DFT results

* amorphous Si3N4 with 4.3 NH2 and 4.3 NH per nm², carrying the product of N-H* + Mo(NtBu)2(NMe2)2 → N-Mo(NtBu)2(NMe2)* + HNMe2, H2 adsorbed, 2.33 nm² cell: ωB97M-V//r2SCAN+rVV10 (remark: not checked against measurements; one patch of a glass that a learned potential made; the slab has a lower form) molecular adsorption energy (negative if bound) -0.12 eV
* a-Al<sub>2</sub>O<sub>3</sub> slab with 7.2 surface OH per nm², bis(dimethylamino)dimethylsilane adsorbed, 1.11 nm² cell: rev-vdW-DF2//r2SCAN+rVV10 (remark: not checked against measurements; one patch of a glass that a learned potential made; the slab has a lower form) molecular adsorption energy (negative if bound) -1.26 eV
* pristine W(110), tetrakis(dimethylamido)hafnium adsorbed on a full inhibitor layer of methoxytrimethylsilane (bound by SiMe3(OMe) → SiC4H11O* + ½ H2; 2.7 per nm²), less one molecule per cell,, 1.48 nm² cell: r2SCAN+rVV10 (remark: not checked against measurements) molecular adsorption energy (negative if bound) -1.11 eV
* amorphous HfO2 with 6.7 OH per nm², tetrakis(ethylmethylamido)hafnium adsorbed on a full inhibitor layer of butanethiol (bound by BuSH + OH* → C4H9S* + H2O; 3.3 per nm²), less one molecule per cell,, 1.19 nm² cell: rev-vdW-DF2//r2SCAN+rVV10 (remark: not checked against measurements; one patch of a glass that a learned potential made) molecular adsorption energy (negative if bound) -1.02 eV
* a-SiO<sub>2</sub> slab with 4.1 surface OH per nm², tricarbonyl(trimethylenemethane)ruthenium adsorbed on a full inhibitor layer of benzotriazole (bound by benzotriazole + OH* → C6H4N3* + H2O; 2.1 per nm²), 1.45 nm² cell: r2SCAN+rVV10 (remark: not checked against measurements; one patch of a glass that a learned potential made; the slab has a lower form) molecular adsorption energy (negative if bound) -0.79 eV
* amorphous Ta2O5 with 4.7 OH per nm², MoO2Cl2 adsorbed on a full inhibitor layer of butanethiol (bound by BuSH + OH* → C4H9S* + H2O; 3.1 per nm²), less one molecule per cell,, 1.27 nm² cell: r2SCAN+rVV10 (remark: not checked against measurements; one patch of a glass that a learned potential made; the slab has a lower form) molecular adsorption energy (negative if bound) -0.98 eV
* pristine Mo(110), HfCl4 adsorbed on a full inhibitor layer of acetylacetone (enol) (bound by Hacac → C5H7O2* + ½ H2; 3.3 per nm²), less one molecule per cell,, 1.54 nm² cell: rev-vdW-DF2//r2SCAN+rVV10 (remark: not checked against measurements) molecular adsorption energy (negative if bound) -1.25 eV
* θ-TaN(0001), with a full layer of NH in the places of the next N, butanethiol adsorbed, 0.89 nm² cell: RPBE//r2SCAN+rVV10 (remark: not checked against measurements; a structure isn't fully relaxed; its electronic state is in doubt) molecular adsorption energy (negative if bound) 0.35 eV
* bare C54-TiSi2(001), MoO2Cl2 adsorbed on a full inhibitor layer of (dimethylamino)trimethylsilane (bound by SiMe3(NMe2) → SiC3H9* + C2H6N*; 1.3 per nm²), 1.57 nm² cell: optB88-vdW//r2SCAN+rVV10 (remark: not checked against measurements; the slab has a lower form) molecular adsorption energy (negative if bound) -4.59 eV
* Cu2O(100) with 5.6 bridging OH per nm² (a model of copper's native oxide), bis(ethylcyclopentadienyl)ruthenium adsorbed on a full inhibitor layer of butylphosphonic acid (bound by BuPO3H2 + OH* → PC4H10O3* + H2O; 5.6 per nm²), 1.43 nm² cell: optB88-vdW//r2SCAN+rVV10 (remark: not checked against measurements; crowded by its periodic images) molecular adsorption energy (negative if bound) -0.70 eV
* bare Cu(111), bis(ethylcyclopentadienyl)ruthenium adsorbed on a full inhibitor layer of butylphosphonic acid (bound by BuPO3H2 → PC4H10O3* + ½ H2; 5.4 per nm²), 1.48 nm² cell: optB88-vdW//r2SCAN+rVV10 (remark: not checked against measurements) molecular adsorption energy (negative if bound) -0.81 eV
* monoclinic ZrO<sub>2</sub>(-111), hydroxylated (4.5 bridging OH per nm²), bis(ethylcyclopentadienyl)ruthenium adsorbed on a full inhibitor layer of trimethoxy(propyl)silane (bound by Si(nPr)(OMe)3 + H* → SiC5H13O2* + CH4O; 2.3 per nm²), less one molecule per cell,, 1.33 nm² cell: r2SCAN+rVV10 (remark: not checked against measurements) molecular adsorption energy (negative if bound) -1.19 eV